We ran SCAN on Fr$_{2}$CuAgS$_{3}$O (#8) (remark: doubtful: it includes the strain energy of another functional's geometry) and found that its energy of mixing from Fr2CuAgO4 and Fr2CuAgS4 in the Amm2 structure is 24.81 meV/atom.